Computed values

We ran LAK on r2SCAN geometries on an In atom (bonded to 5 O; 3.43 Å from the defect) at an O vacancy (charge +2; the missing O was bonded to 1 In and 2 Ga; nearest metals Ga at 1.9 Å, Ga at 2.1 Å, In at 2.4 Å, In at 3.4 Å and In at 3.6 Å) in amorphous In-Ga mixed oxide with a molar In-to-Ga ratio of 1:1 (remark: such values missed their lab check, which had only other elements; a learned potential made the glass) and found that its ¹¹⁵In NMR quadrupolar coupling parameter C_Q is -177 MHz.
When an In atom (bonded to 5 O and 1 H; to 6 O without the defect; 2.13 Å from the defect) at an O vacancy holding one H (charge +1; as H on metal; the missing O was bonded to 3 In and 1 Zn; nearest metals In at 1.9 Å, In at 2.3 Å, In at 2.3 Å, Zn at 2.7 Å and In at 3.3 Å) in amorphous In-Zn mixed oxide with a molar In-to-Zn ratio of 2:1 is calculated with HSE06 on r2SCAN geometries (remark: such values missed their lab check, which had only other elements; a learned potential made the glass), the ¹¹⁵In NMR quadrupolar coupling parameter C_Q is -251 MHz.